formula & symmetry & method & separation of the two highest valence bands in the VBM spin channel [eV] \\
\hline
Li2Y2USe6 & C2/m, #12 & r2SCAN+rVV10 & 0.01 \\